Computed values

Task: estimate the r²SCAN+rVV10 result for La$_{4}$Sb$_{5}$Sr [Immm].
Answer: avg. Bader vol. (Sr) 20.6 Å³, avg. Bader vol. (La) 24.7 Å³ and avg. Bader vol. (Sb) 46.7 Å³

Q: What does r2SCAN give for monoclinic AgF$_{4}$K$_{2}$?
A: The avg. Bader vol. (K) is 18.7 Å³, the avg. Bader vol. (Ag) is 16.9 Å³ and the avg. Bader vol. (F) is 15.9 Å³.

Task: estimate the r2SCAN result for Cu$_{4}$S$_{3}$Sr [Cmcm].
Answer: avg. Bader vol. (Sr) 18.6 Å³, avg. Bader vol. (Cu) 12.2 Å³ and avg. Bader vol. (S) 23.1 Å³

Q: What does r²SCAN+rVV10 give for Ag4Te3 [Fd-3m]?
A: The avg. Bader vol. (Ag) is 24.1 Å³ and the avg. Bader vol. (Te) is 33.3 Å³.

Q: What does r2SCAN give for Pt$_{3}$Pu$_{2}$Si$_{4}$Tc [P-4m2]?
A: The avg. Bader vol. (Pu) is 19.6 Å³, the avg. Bader vol. (Tc) is 18.2 Å³, the avg. Bader vol. (Pt) is 23.1 Å³ and the avg. Bader vol. (Si) is 11.7 Å³.

Task: estimate the r²SCAN+rVV10 result for Cd$_{2}$Cl$_{9}$Cs$_{3}$Ge [P-3m1].
Answer: avg. Bader vol. (Cs) 36.9 Å³, avg. Bader vol. (Cd) 15.5 Å³, avg. Bader vol. (Ge) 15.4 Å³ and avg. Bader vol. (Cl) 30.2 Å³

Task: estimate the r2SCAN result for VMoGaC [P-3m1].
Answer: avg. Bader vol. (V) 9.5 Å³, avg. Bader vol. (Mo) 13.7 Å³, avg. Bader vol. (Ga) 16.9 Å³ and avg. Bader vol. (C) 9.9 Å³

Task: estimate the r2SCAN result for Ir$_{6}$Ti$_{3}$V [P2$_{1}$/m].
Answer: avg. Bader vol. (Ti) 8.7 Å³, avg. Bader vol. (V) 9.1 Å³ and avg. Bader vol. (Ir) 18.3 Å³

Q: What does r2SCAN give for F$_{8}$HK$_{3}$Sn [C2/c]?
A: The avg. Bader vol. (K) is 19.5 Å³, the avg. Bader vol. (Sn) is 9.3 Å³, the avg. Bader vol. (H) is 0.9 Å³ and the avg. Bader vol. (F) is 17.2 Å³.

Task: estimate the r²SCAN+U result for MgMn$_{2}$O$_{8}$P$_{2}$ [P1].
Answer: avg. Bader vol. (Mg) 5.1 Å³, avg. Bader vol. (Mn) 11.7 Å³, avg. Bader vol. (P) 2.8 Å³ and avg. Bader vol. (O) 16.1 Å³

Q: What does r²SCAN+rVV10 give for K2BaNp2S7 [I4/mmm]?
A: The avg. Bader vol. (K) is 23.2 Å³, the avg. Bader vol. (Ba) is 28.0 Å³, the avg. Bader vol. (Np) is 17.7 Å³ and the avg. Bader vol. (S) is 33.1 Å³.

Task: estimate the r2SCAN result for ZrCu3Zn9 [C2/m].
Answer: avg. Bader vol. (Zr) 15.8 Å³, avg. Bader vol. (Cu) 13.0 Å³ and avg. Bader vol. (Zn) 14.0 Å³

Q: What does r²SCAN+rVV10 give for C9H16N3O2P [P21]?
A: The avg. Bader vol. (C) is 8.1 Å³, the avg. Bader vol. (H) is 6.0 Å³, the avg. Bader vol. (P) is 18.1 Å³, the avg. Bader vol. (O) is 17.9 Å³ and the avg. Bader vol. (N) is 10.4 Å³.

Q: What does r2SCAN give for F$_{2}$SeSr$_{2}$ [I4/mmm]?
A: The avg. Bader vol. (Sr) is 17.6 Å³, the avg. Bader vol. (Se) is 39.5 Å³ and the avg. Bader vol. (F) is 14.2 Å³.

Q: What does r²SCAN+rVV10 give for DyH$_{6}$O$_{6}$P$_{3}$ [C2/m]?
A: The avg. Bader vol. (Dy) is 13.6 Å³, the avg. Bader vol. (H) is 9.9 Å³, the avg. Bader vol. (P) is 4.9 Å³ and the avg. Bader vol. (O) is 18.2 Å³.

Task: estimate the r²SCAN+rVV10 result for Ba8Bi3PI4 [R-3m].
Answer: avg. Bader vol. (Ba) 31.5 Å³, avg. Bader vol. (Bi) 60.9 Å³, avg. Bader vol. (P) 48.2 Å³ and avg. Bader vol. (I) 57.8 Å³

Q: What does r²SCAN+rVV10 give for Cl$_{8}$Mg$_{3}$Sr [R-3m]?
A: The avg. Bader vol. (Sr) is 19.5 Å³, the avg. Bader vol. (Mg) is 5.5 Å³ and the avg. Bader vol. (Cl) is 32.3 Å³.

Task: estimate the r²SCAN+rVV10 result for Ba3GaSb3 [Pnma].
Answer: avg. Bader vol. (Ba) 30.4 Å³, avg. Bader vol. (Ga) 22.1 Å³ and avg. Bader vol. (Sb) 49.9 Å³

Q: What does r2SCAN give for MnPd$_{12}$Y$_{3}$ [P4/mmm]?
A: The avg. Bader vol. (Y) is 13.1 Å³, the avg. Bader vol. (Mn) is 11.2 Å³ and the avg. Bader vol. (Pd) is 17.9 Å³.

Task: estimate the r2SCAN result for Ca3Ni2Ge3 [Cmcm].
Answer: avg. Bader vol. (Ca) 14.0 Å³, avg. Bader vol. (Ni) 18.3 Å³ and avg. Bader vol. (Ge) 26.6 Å³

Q: What does r2SCAN give for InLaSr$_{2}$ [P4mm]?
A: The avg. Bader vol. (Sr) is 35.4 Å³, the avg. Bader vol. (La) is 46.6 Å³ and the avg. Bader vol. (In) is 50.2 Å³.

Task: estimate the r2SCAN result for Co$_{8}$Fe$_{2}$Rh [C2/m].
Answer: avg. Bader vol. (Fe) 11.1 Å³, avg. Bader vol. (Co) 11.1 Å³ and avg. Bader vol. (Rh) 14.5 Å³

Q: What does r2SCAN give for AlNbO$_{4}$ [C2/m]?
A: The avg. Bader vol. (Al) is 3.2 Å³, the avg. Bader vol. (Nb) is 9.5 Å³ and the avg. Bader vol. (O) is 14.3 Å³.

Q: What does r2SCAN give for AuZn$_{3}$Zr$_{3}$ [Imm2]?
A: The avg. Bader vol. (Zr) is 16.9 Å³, the avg. Bader vol. (Au) is 24.0 Å³ and the avg. Bader vol. (Zn) is 18.4 Å³.